DFT results

CuInTeS [I212121] by r2SCAN with independent particles and HSE06's gap, at long wavelengths → independent-particle birefringence Δn in the long-wavelength limit 0.079, n(0) (IPA) 2.97
K2GeSi6O15 [Cc] by Boltzmann equation in r2SCAN → r2SCAN BTE coherent share of κ_lat at 300 K 55.00 %, average phonon broadening relative to mode frequency at 300 K from the BTE with the r2SCAN functional 3.00 %
tetragonal BeZnSi2As4 [I-4, #82] by Boltzmann equation in r2SCAN → κL anisotropy (max/min) at 300 K from the r²SCAN phonon BTE 1.11, smallest principal value of the lattice thermal conductivity tensor at 300 K from the Boltzmann transport equation with r²SCAN 36.43 W m⁻¹ K⁻¹, mean phonon Γ/ω (r2SCAN, 300 K) 0.4 %, direction-averaged lattice contribution to the thermal conductivity at 300 K from Boltzmann transport theory at the r2SCAN level 39.09 W m⁻¹ K⁻¹
Hf4C3N [R-3m], (01-18) surface by r2SCAN → work function 3.2 eV
orthorhombic Cs3Tl(SO4)2 [Pmn21, #31] by r2SCAN → optical dielectric constant 2.65, highest phonon frequency at Γ with the non-analytical term correction 1155 cm^-1
tetragonal Ta3Te2 [I4/mmm, #139] by r2SCAN → relative width of the superconducting gap distribution on the Fermi surface (r2SCAN functional) 73 %, ξ_clean (r²SCAN) 403 nm, clean-limit London penetration depth (r2SCAN) 59 nm, twice the first moment of the Eliashberg function α²F(ω) in r2SCAN 98 meV², logarithmic moment ω_log of the Eliashberg spectral function at the r2SCAN level 11.6 meV
Ni3Cu4Zn [P4mm] by r2SCAN (remark: the magnetic order is undecided) → maximum local magnetic moment 0.36 μB, μ0M 0.12 T, magnitude of the spin polarisation P at the Fermi energy 53 %, magnetic energy difference ΔE = E_other − EFM (lowest-energy other order) 1 meV per magnetic atom
Ag3(SO4)F [P-43m] by rev-vdW-DF2 → cell volume per atom 14 Å3/atom
cubic RbOs2O6 [Fd-3m, #227] by r2SCAN (remark: only rough, in a semimetal) → intermediate-to-maximum principal plasma frequency ratio 0.92
eta6-Cu5Sn4 [C2, #5] by r2SCAN → total magnetic moment per atom 0.0 μB per atom
tetragonal LuCu2O4 [I41/a, #88] by r2SCAN → crystallographic density Dx 8.22 g/cm3, energy relative to competing phases -67 meV per atom, cohesive energy Ec 5.21 eV atom⁻¹
trigonal ScNb2C3 [P-3m1, #164] by r2SCAN → total magnetic moment per atom 0.0 μB per atom
orthorhombic Zn3SeS2 [Imm2, #44] by HSE06 → calculated minimum direct band gap 2.92 eV, calculated E_gap with SO coupling 2.87 eV
LaAsP4 [P21/m] by r2SCAN → electron-phonon coupling strength calculated with r2SCAN for 0.1 added electrons per atom 0.37, ω_log (r2SCAN, electron doping of 0.1 e/atom) 19.0 meV, anisotropic Tc at a doping of 0.1 electrons per atom (r2SCAN) 0.5 K, Tc at 0.1 e/atom electron doping (r2SCAN) 0.5 K
orthorhombic Ca3Zn4Ge4 [Immm, #71] by r2SCAN, from the optical spectrum → free-carrier plasma energy 2.42 eV
cubic perovskite rubidium zinc fluoride by r2SCAN → total magnetic moment per atom 0.0 μB per atom
tetragonal Cs3OsO4 [I4/mmm, #139] by r2SCAN (remark: the magnetic order is undecided) → maximum local magnetic moment 0.33 μB, μ0M 0.00 T, magnetic energy difference ΔE = E_other − EFM (lowest-energy other order) -1 meV per magnetic atom
monoclinic Ba3Cd2P4 [C2/m, #12] by r2SCAN+rVV10 → bulk modulus 51 GPa
beta-molybdenum diboride by r2SCAN → formation enthalpy -0.5 eV atom⁻¹ [observed: MoB2 (phase not stated): formation enthalpy -23 kcal/mol, or -0.332 eV/atom (298 K)]
hexagonal barium nickelate [P63cm, #185], temperature: 300, grain: 20, mass of: Ba, mass: 24.0 by Boltzmann equation in r2SCAN, with Ba's mass set to 24 → relative coherence contribution to the lattice thermal conductivity at 300 K (BTE, r2SCAN, one element's mass changed) 7.99 %, Γ_4ph/Γ_total of heat-carrying phonons at 300 K (r2SCAN, BTE, mass of one element changed) 14.0 %, phonon mean free path at 50% cumulative lattice thermal conductivity at 300 K (BTE, r2SCAN, one element's mass changed) 15.9 nm, lattice thermal conductivity along the a axis at 300 K from the Boltzmann transport equation in r2SCAN with the atomic mass of one element changed 4.12 W m⁻¹ K⁻¹, κL along b at 300 K (r2SCAN, phonon BTE, modified mass for one element) 4.12 W m⁻¹ K⁻¹, κph ∥ c (300 K, phonon BTE, DFT-r2SCAN, modified mass for one element) 28.26 W m⁻¹ K⁻¹
monoclinic Sr2CuSb2O8 [C2/m, #12] by r2SCAN+U → crystallographic density Dx 5.46 g/cm3, energy relative to competing phases 81 meV per atom
tetragonal BiGa2S4 [P4/nnc, #126] by r2SCAN (remark: without LO-TO splitting) → highest-frequency Γ mode without LO–TO splitting 400 cm^-1
tetragonal Ga2TeSe2 [I41md, #109] by ensemble Monte Carlo (on r2SCAN's valleys corrected by HSE06) → drop in electron drift velocity from its peak to its value at twice the peak field 13 %, maximum of the electron velocity–field curve 0.55 10⁷ cm/s, electric field to reach 90% of the maximum electron drift velocity 71 kV/cm, longitudinal electron mobility (∥ E, Monte Carlo) 100 cm² V⁻¹ s⁻¹, average electron energy at 100 kV/cm 0.098 eV, transient electron drift velocity averaged over the initial 50 nm at 100 kV/cm 0.56 10⁷ cm/s
Nd5CuBi3 [P63/mcm] by r2SCAN → hyperbolic window width ΔE 0.00 eV, C* (CIE L*C*h) 1, lightness L* 71.7, redness (a*) -1, b* value 0.0, plasma energy (minimum over polarisation directions) 1.70 eV